Calculated properties

tetragonal SrIrPdGaSn [P4/nmm] | r2SCAN meta-GGA | N_5p(E_F) of Sn in states/(eV·Sn atom) 0.28